Relaxed structures from a DFT study of B on Ga's site next to a vacancy of As in GaAs (F-43m)

They can include metastable forms, forms that only their symmetry keeps from distorting, and reference structures, such as a clean host or a free molecule. Many lattices were held, and may come from another functional. Learned potentials proposed many of the starting structures, and made any amorphous part.

A supercell with the defect (31 As, 1 B and 31 Ga atoms, charge +3), relaxed in r2SCAN:
63
Lattice="0 0 -11.3358 11.3362 0 0 0 -11.3362 0" pbc="T T T"
Ga 2.851 -2.843 -11.332
As 7.197 -4.13 -10.122
As 7.057 -9.92 -9.979
As 1.419 -4.281 -9.962
As 1.461 -9.876 -9.873
As 4.278 -7.055 -9.927
As 9.907 -7.107 -9.931
As 4.229 -1.421 -9.929
Ga 8.498 -5.648 -8.603
Ga 5.687 -2.825 -8.603
Ga 2.876 -11.332 -8.499
Ga 0.001 -8.452 -8.5
Ga 5.654 -8.489 -8.505
Ga 2.856 -5.681 -8.488
Ga 8.219 -11.033 -8.208
Ga 0.303 -3.114 -8.199
As 4.262 -9.912 -7.077
As 1.429 -7.08 -7.073
As 7.091 -7.056 -7.131
As 9.875 -4.281 -7.084
As 4.285 -4.237 -7.124
As 7.069 -1.47 -7.083
As 9.964 -9.876 -7.041
As 1.463 -1.372 -7.039
Ga 2.84 -8.499 -5.662
Ga 5.649 -5.687 -5.698
Ga 8.506 -2.843 -5.651
Ga 5.655 -0.001 -5.654
Ga 0.003 -11.332 -5.626
Ga 8.479 -8.46 -5.637
Ga 0.013 -5.681 -5.646
Ga 2.872 -2.86 -5.63
As 4.248 -7.087 -4.254
As 7.07 -4.271 -4.284
As 9.91 -1.421 -4.273
As 7.095 -9.958 -4.229
As 1.425 -9.912 -4.24
As 9.911 -7.055 -4.224
As 1.378 -4.237 -4.217
As 4.281 -1.43 -4.221
Ga 5.644 -8.536 -2.859
Ga 2.803 -5.687 -2.853
Ga 11.333 -8.489 -2.848
Ga 8.441 -5.668 -2.836
Ga 5.669 -2.901 -2.833
Ga 11.235 -2.825 -2.814
Ga 8.494 -0.102 -2.818
Ga 2.847 -0.001 -2.847
As 4.273 -9.958 -1.408
As 9.859 -9.92 -1.446
As 1.371 -7.056 -1.411
As 7.059 -7.115 -1.443
As 4.218 -4.271 -1.432
As 1.419 -1.47 -1.433
As 9.716 -4.131 -1.304
As 7.21 -1.632 -1.293
B 8.143 -3.204 -0.359
Ga 0.294 -11.032 -0.283
Ga 5.666 -5.668 -0.061
Ga 2.866 -8.46 -0.023
Ga 8.49 -8.48 -0.012
Ga 11.235 -5.648 -0.004
Ga 5.685 -0.102 -0.01

A supercell with the defect (31 As, 1 B and 31 Ga atoms, charge +3), relaxed in HSE06:
63
Lattice="0 0 -11.3358 11.3362 0 0 0 -11.3362 0" pbc="T T T"
Ga 2.85 -2.842 -11.334
As 7.2 -4.13 -10.124
As 7.055 -9.918 -9.98
As 1.42 -4.282 -9.964
As 1.464 -9.874 -9.872
As 4.281 -7.054 -9.926
As 9.908 -7.107 -9.931
As 4.229 -1.423 -9.93
Ga 8.499 -5.649 -8.603
Ga 5.688 -2.827 -8.605
Ga 2.878 -11.335 -8.499
Ga 0.002 -8.453 -8.5
Ga 5.655 -8.489 -8.506
Ga 2.857 -5.681 -8.492
Ga 8.213 -11.024 -8.2
Ga 0.311 -3.124 -8.191
As 4.262 -9.913 -7.078
As 1.427 -7.076 -7.075
As 7.092 -7.057 -7.131
As 9.873 -4.283 -7.083
As 4.285 -4.237 -7.125
As 7.067 -1.47 -7.085
As 9.966 -9.874 -7.038
As 1.465 -1.373 -7.037
Ga 2.836 -8.501 -5.666
Ga 5.649 -5.688 -5.698
Ga 8.504 -2.842 -5.652
Ga 5.655 -0.003 -5.655
Ga 8.481 -8.458 -5.633
Ga 0.009 -5.681 -5.645
Ga 2.876 -2.86 -5.627
Ga 0.002 0.001 -5.624
As 4.243 -7.088 -4.259
As 7.069 -4.271 -4.284
As 9.908 -1.423 -4.273
As 7.095 -9.959 -4.23
As 1.424 -9.913 -4.24
As 9.911 -7.054 -4.221
As 1.376 -4.236 -4.219
As 4.283 -1.43 -4.219
Ga 5.642 -8.536 -2.861
Ga 2.802 -5.687 -2.854
Ga 11.332 -8.489 -2.847
Ga 8.441 -5.667 -2.833
Ga 5.671 -2.901 -2.831
Ga 11.233 -2.827 -2.814
Ga 8.494 -0.102 -2.818
Ga 2.847 -0.003 -2.847
As 4.273 -9.959 -1.408
As 9.857 -9.918 -1.447
As 1.371 -7.057 -1.41
As 7.057 -7.116 -1.444
As 4.217 -4.271 -1.433
As 1.417 -1.47 -1.435
As 9.714 -4.13 -1.302
As 7.21 -1.63 -1.292
B 8.139 -3.204 -0.364
Ga 0.301 -11.024 -0.288
Ga 5.668 -5.667 -0.06
Ga 2.87 -8.458 -0.021
Ga 8.49 -8.478 -0.011
Ga 11.236 -5.649 -0.003
Ga 5.684 -0.101 -0.008

A supercell with the defect (31 As, 1 B and 31 Ga atoms, charge +3), relaxed in PBEsol:
63
Lattice="0 0 -11.3358 11.3362 0 0 0 -11.3362 0" pbc="T T T"
Ga 2.85 -2.845 -11.33
As 7.2 -4.127 -10.124
As 7.048 -9.914 -9.988
As 1.422 -4.289 -9.964
As 1.469 -9.871 -9.872
As 4.28 -7.051 -9.924
As 9.908 -7.108 -9.931
As 4.228 -1.421 -9.93
Ga 8.494 -5.649 -8.604
Ga 5.688 -2.829 -8.606
Ga 2.877 -11.335 -8.498
Ga 0.002 -8.454 -8.5
Ga 5.654 -8.492 -8.506
Ga 2.856 -5.68 -8.486
Ga 8.206 -11.017 -8.2
Ga 0.309 -3.125 -8.192
As 4.261 -9.912 -7.076
As 1.429 -7.081 -7.073
As 7.09 -7.057 -7.131
As 9.873 -4.289 -7.08
As 4.286 -4.235 -7.123
As 7.066 -1.475 -7.081
As 9.966 -9.871 -7.034
As 1.468 -1.375 -7.034
Ga 2.839 -8.501 -5.662
Ga 5.649 -5.688 -5.699
Ga 8.508 -2.845 -5.652
Ga 5.657 -0.003 -5.658
Ga 0.004 -11.335 -5.625
Ga 8.48 -8.456 -5.633
Ga 0.016 -5.68 -5.646
Ga 2.876 -2.861 -5.626
As 4.247 -7.086 -4.255
As 7.07 -4.271 -4.284
As 9.909 -1.422 -4.274
As 7.095 -9.957 -4.231
As 1.425 -9.912 -4.241
As 9.914 -7.05 -4.222
As 1.379 -4.235 -4.216
As 4.283 -1.428 -4.219
Ga 5.641 -8.539 -2.862
Ga 2.803 -5.688 -2.853
Ga 11.331 -8.492 -2.848
Ga 8.445 -5.664 -2.832
Ga 5.672 -2.9 -2.83
Ga 11.232 -2.829 -2.814
Ga 8.488 -0.106 -2.82
Ga 2.844 -0.003 -2.845
As 9.85 -9.914 -1.454
As 4.271 -9.957 -1.407
As 1.371 -7.057 -1.412
As 7.055 -7.114 -1.447
As 4.218 -4.271 -1.432
As 1.42 -1.474 -1.436
As 9.714 -4.127 -1.302
As 7.213 -1.635 -1.29
B 8.145 -3.203 -0.358
Ga 0.302 -11.017 -0.296
Ga 5.67 -5.664 -0.057
Ga 2.868 -8.456 -0.022
Ga 8.489 -8.475 -0.014
Ga 11.234 -5.649 -0.008
Ga 5.683 -0.105 -0.014

A supercell with the defect (31 As, 1 B and 31 Ga atoms, charge +3), relaxed in RPBE:
63
Lattice="0 0 -11.3358 11.3362 0 0 0 -11.3362 0" pbc="T T T"
Ga 2.85 -2.845 -11.335
As 7.216 -4.115 -10.117
As 7.058 -9.929 -9.993
As 1.408 -4.277 -9.975
As 1.46 -9.879 -9.863
As 4.28 -7.05 -9.922
As 9.908 -7.114 -9.93
As 4.227 -1.423 -9.929
Ga 8.492 -5.651 -8.608
Ga 5.691 -2.831 -8.609
Ga 2.879 -11.333 -8.496
Ga 5.662 -8.5 -8.51
Ga 0.008 -8.449 -8.494
Ga 2.849 -5.668 -8.492
Ga 8.252 -11.057 -8.239
Ga 0.269 -3.082 -8.233
As 4.264 -9.912 -7.075
As 1.431 -7.07 -7.07
As 7.093 -7.06 -7.133
As 9.864 -4.277 -7.094
As 4.286 -4.231 -7.125
As 7.076 -1.478 -7.094
As 9.975 -9.879 -7.042
As 1.458 -1.368 -7.044
Ga 2.839 -8.499 -5.663
Ga 0.01 -5.668 -5.652
Ga 5.648 -5.688 -5.701
Ga 8.504 -2.845 -5.652
Ga 5.665 -0.005 -5.665
Ga 0.006 -11.333 -5.623
Ga 8.483 -8.461 -5.638
Ga 2.871 -2.857 -5.631
As 4.248 -7.086 -4.254
As 7.071 -4.272 -4.281
As 9.909 -1.423 -4.276
As 7.098 -9.96 -4.231
As 1.427 -9.912 -4.238
As 9.916 -7.05 -4.222
As 1.377 -4.231 -4.216
As 4.284 -1.425 -4.218
Ga 5.641 -8.539 -2.862
Ga 2.801 -5.688 -2.854
Ga 11.328 -8.5 -2.84
Ga 8.453 -5.657 -2.825
Ga 5.679 -2.892 -2.823
Ga 11.23 -2.831 -2.811
Ga 8.485 -0.109 -2.819
Ga 2.837 -0.005 -2.837
As 4.271 -9.959 -1.404
As 9.845 -9.929 -1.444
As 1.369 -7.06 -1.409
As 7.056 -7.11 -1.446
As 4.221 -4.272 -1.432
As 1.408 -1.478 -1.426
As 9.721 -4.115 -1.286
As 7.227 -1.63 -1.275
B 8.164 -3.185 -0.338
Ga 0.262 -11.057 -0.25
Ga 2.864 -8.461 -0.02
Ga 8.486 -8.477 -0.016
Ga 5.677 -5.657 -0.049
Ga 11.23 -5.651 -0.01
Ga 5.683 -0.109 -0.018
